* monoclinic Al1 Ga1 In1 P3 (0 1 0) (Cm), 5.9 Å film: DFT-PBE electron affinity 4.89 eV
* orthorhombic Ge2 Ni1 Ti1 (1 0 0) (Pmn21), 7.7 Å film: DFT-r2SCAN vacuum work function 4.42 eV
* monoclinic Co4 Hf1 Si4 Zr1 (0 1 0) (C2/m), 7.4 Å film: DFT-r2SCAN avg. NN distance r_NN 2.317 Å, film thickness (nucleus to nucleus) 5.879 Å, closest atom–atom distance 2.184 Å
* rhombohedral Cd2 Hg2 Te5 Zn1 (11-20) (R3m), 4.6 Å film: DFT-PBE electron affinity 3.64 eV
* rocksalt TaC (1 1 0) (Fm-3m), 7.9 Å film: DFT-PBE specific surface energy 3.31 J/m^2 [experimental value: TaC (phase not stated): mean surface energy 1.29 J/m² (1373 K)]
* orthorhombic Mo1 Ta1 W3 (Fmm2): DFT-PBEsol mean atomic volume 15.9 Å^3/atom
* cubic perovskite KNiF3 (Pm-3m), Cu substituting for Ni, 1 in 6: DFT-PBE cell parameter a 4.060 Å, average nearest-neighbor distance at the 6-coordinate dopant site 2.072 Å, change in average atomic volume 0.375 %
* Zr3MoC4 (C2/m): DFT-PBEsol density of states within about 0.2 eV of the Fermi energy 0.347 states/eV per atom